* rhombohedral InGaZnO4 (R3m) with Ti substituting for 25% of the In (3.1×10²¹ dopants per cm³), crystalline, separate Ga and Zn layers, periodic dopants (q = 0), undoped r2SCAN cell, w/o SOC: r2SCAN (remark: not checked against measurements) computed undoped host band gap 1.748 eV
* heavily yttrium-doped ZnO (P63mc, 2.78% of the zinc replaced, 1.2×10²¹ dopant atoms/cm³), non-SOC calculation, ordered array of neutral impurities, host at its undoped r2SCAN lattice constants: LAK on r²SCAN geometries (remark: not checked against measurements) computed undoped host band gap 1.465 eV